transition-state theory on rev-vdW-DF2//r2SCAN+rVV10 run on a-Al2O3 with a surface OH coverage of 7.2 per nm², reaction O-H* + MoO2Cl2 → O-MoO2Cl* + HCl at a full inhibitor layer of (dimethylamino)dimethyl(octyl)silane (bound by SiMe2(nOct)(NMe2) + H* → SiC10H23* + C2H7N; 2.7 per nm²), less one molecule per cell,, 1.11 nm² supercell, gas pressure 10 Pa (remark: not checked against measurements; from a constrained structure, not a true saddle; one patch of a glass that a learned potential made; the slab has a lower form; the top may be a constrained point on the way into the layer; with estimated vibrations) finished: log10 of the rate constant of the reaction from the adsorbed state in s⁻¹ (400 °C) = 8.6, log10 of the reaction probability per collision (400 °C) = -5.5
transition-state theory on rev-vdW-DF2//r2SCAN+rVV10 run on clean (110) surface of molybdenum, reaction MoO2Cl2 → MoO2Cl2* (between the inhibitors) at a full inhibitor layer of hexanethiol (bound by HexSH → C6H13S* + ½ H2; 5.9 per nm²), less one molecule per cell,, 1.54 nm² supercell, gas pressure 10 Pa (remark: not checked against measurements; from a constrained structure, not a true saddle; the adsorbed precursor is ionized, so this holds only at about one per cell; the inhibitors move aside, over an unknown barrier; the reference layer relaxed to a lower form; the top may be a constrained point on the way into the layer; with estimated vibrations) finished: log10 of the rate constant of the reaction from the adsorbed state in s⁻¹ (400 °C) = 6.4
transition-state theory on rev-vdW-DF2//r2SCAN+rVV10 run on hydroxylated monoclinic ZrO2(-111), with 4.5 bridging OH per nm², carrying the product of O-H* + Mo(NtBu)2(NMe2)2 → O-Mo(NtBu)2(NMe2)* + HNMe2, reaction Mo(NtBu)2(NMe2)* + H2 → MoH(NtBu)(NHtBu)(NMe2)*, 1.33 nm² cell, gas at 10 Pa (remark: not checked against measurements; with estimated vibrations) finished: log10 of the rate constant of the reaction from the adsorbed state in s⁻¹ (250 °C) = -5.9
transition-state theory on rev-vdW-DF2//r2SCAN+rVV10 run on bare CoSi2(111), ending in a Si-Co-Si trilayer, reaction Hf(NMe2)4 → Hf(NMe2)3* + NMe2* (Hf(NMe2)4 = tetrakis(dimethylamido)hafnium) at a full inhibitor layer of aniline (bound by aniline → C6H6N* + H*; 3.6 per nm²), less one molecule per cell,, 1.10 nm² cell, gas at 10 Pa (remark: not checked against measurements; from a constrained structure, not a true saddle; with estimated vibrations) finished: log10 of the rate constant of the reaction from the adsorbed state in s⁻¹ (250 °C) = -20.0
transition-state theory on rev-vdW-DF2//r2SCAN+rVV10 run on a-Ta2O5 with a surface OH coverage of 4.7 per nm², reaction O-H* + Ru(cymene)(chd) → O-Ru(chd)(cymene·H)* (Ru(cymene)(chd) = (1,3-cyclohexadiene)(p-cymene)ruthenium), 1.27 nm² supercell, gas pressure 10 Pa (remark: this method missed its lab check on sticking probabilities; a lower path may exist; one patch of a glass that a learned potential made; the slab has a lower form; with estimated vibrations) finished: log10 of the rate constant of the reaction from the adsorbed state in s⁻¹ (250 °C) = -1.7
transition-state theory on rev-vdW-DF2//r2SCAN+rVV10 run on clean (0001) surface of ruthenium, reaction RuO4 → RuO3* + O* at a full inhibitor layer of ethanethiol (bound by EtSH → C2H5S* + ½ H2; 6.3 per nm²), 1.57 nm² supercell, gas pressure 10 Pa (remark: not checked against measurements; each molecule is taken to wait as the bound ion; from a constrained structure, not a true saddle; the adsorbed precursor is ionized, so this holds only at about one per cell; the inhibitors move aside, over an unknown barrier; the rate leaves out the wait in a deeper state, so may be far too fast; the top may be a constrained point on the way into the layer; with estimated vibrations) finished: log10 of the rate constant of the reaction from the adsorbed state in s⁻¹ (250 °C) = 1.4
transition-state theory on r2SCAN+rVV10 run on bare C54 TiSi2(001) surface, reaction [C2H3O2]* + Hf(NMe2)4 → NMe2* + [C2H3O2]Hf(NMe2)3* (Hf(NMe2)4 = tetrakis(dimethylamido)hafnium) at a full inhibitor layer of acetic acid (bound by AcOH → C2H3O2* + H*; 3.2 per nm²), less one molecule per cell,, 1.57 nm² supercell, gas pressure 10 Pa (remark: not checked against measurements; an unconfirmed saddle; the slab has a lower form; with estimated vibrations) finished: log10 of the rate constant of the reaction from the adsorbed state in s⁻¹ (250 °C) = -6.0
transition-state theory on ωB97M-V//r2SCAN+rVV10 run on a-SiO2 with a surface OH coverage of 4.1 per nm², reaction CoCp(CO)2 → Co(C5H5)(CO)* + CO (CoCp(CO)2 = dicarbonyl(cyclopentadienyl)cobalt) at a full inhibitor layer of acetic acid (bound by AcOH + OH* → C2H3O2* + H2O; 3.4 per nm²), 1.45 nm² supercell, gas pressure 10 Pa (remark: not checked against measurements; from a constrained structure, not a true saddle; one patch of a glass that a learned potential made; the slab has a lower form; with estimated vibrations) finished: log10 of the rate constant of the reaction from the adsorbed state in s⁻¹ (250 °C) = -5.2